Formula & Symmetry & System & Theory & Result \\
\hline
TiFePt2 & I4/mmm & (101) surface, ending in half a plane of Ti over Pt & r2SCAN meta-GGA & moment within spheres of topmost atoms (Ti) 0.78 μB \\
zirconium manganese germanide (Zr$_{6}$MnGe$_{2}$) & P$\bar{6}$2m, no. 189 & (10$\bar{1}$0) slab, Zr termination above Ge & r2SCAN meta-GGA & moment within spheres of topmost atoms (Mn) 2.70 μB \\
thallium ytterbium sulfide (TlYbS$_{2}$) & R$\bar{3}$m, no. 166 & (10$\bar{1}$1) slab, a half-occupied layer of Tl termination above S & r2SCAN meta-GGA & moment within spheres of topmost atoms (Yb) 0.68 μB \\
Fe-Ir compound Fe$_{4}$Ir & I4/m, no. 87 & (1 1 0) slab, Fe termination above Fe and Ir & r2SCAN meta-GGA & moment within spheres of topmost atoms (Fe) 3.26 μB; moment within spheres of topmost atoms (Ir) 0.81 μB \\